## LuTi2Al2Ga2 (Imm2)
DFT (r2SCAN) results
Al–neighbour distance averaged over the 9 closest atoms: 2.786 Å